DFT results

| Formula | Space group | System | Functional | Remark | Result |
|---|---|---|---|---|---|
| NiPW | P-62m | - | BEEF-vdW | - | E_f -0.33 eV per atom |
| Ir7Nb5 | Pmm2 | neutral vacant Ir site (site 3 of 5), Ir-rich environment, 24 atoms per supercell | r2SCAN | - | formation enthalpy 2.47 eV |
| BaSr4Zn(110) slab | P4/mmm | film 8.5 angstroms in thickness | LDA | - | work function φ 1.28 eV |
| B4Co3Fe5 | Cm | substitutional Ni impurity at the Fe site (site 4 of 5), substitution level 1/15 | HISS | - | DOS near EF (about ±0.4 eV) 0.225 states/eV per atom; spin polarization near the Fermi level 1.07 %; net magnetic moment of the simulation cell (spin only) 52.93 Bohr magnetons; highest spin moment of any atom 3.180 Bohr magnetons |
| ThSi2-type YSi2 | I41/amd | Zr substituting for Y, 1 in 10 | MS1 | - | energy of substitution 0.84 eV |
| VRu2Zn | Fm-3m | neutral Ru-on-Zn antisite, 32-atom cell | r²SCAN+D3(BJ)-ATM | - | DOS near EF (about ±0.4 eV) 0.660 states/eV per atom; spin polarization near the Fermi level -0.59 %; net magnetic moment of the simulation cell (spin only) 2.821 Bohr magnetons; highest spin moment of any atom 1.228 Bohr magnetons |
| Ca6InO8 | Fm-3m | neutral H interstitial, 30-atom cell | r2SCAN | - | largest atomic shift in the host crystal 0.467 Å |
| MoSe4Sn | Cm | 2D form, 2 ML | rVV10 | - | energy of cleavage 0.49 J m-2 |
| AuCu5Pt2 | I4/mmm | - | vdW-DF2 | - | DOS near EF (about ±0.4 eV) 0.369 states/eV per atom |
| ordered Cd0.8Zn0.2Se0.8Te0.2 | C2 | - | PBEsol | - | mh* (harmonic average over directions) 0.145 m₀ |
| YScPd2 | - | (110) film, about 7 Å thick, with Pt for the outermost Pd | WC | - | work function φ 3.05 eV |
| SnGe3C2 | P3m1 | neutral C vacancy (next to 1 Ge and 3 Sn), 24-atom cell, from the pure elements | HSE06 | doubtful: it includes the strain energy of another functional's geometry | formation enthalpy -0.35 eV |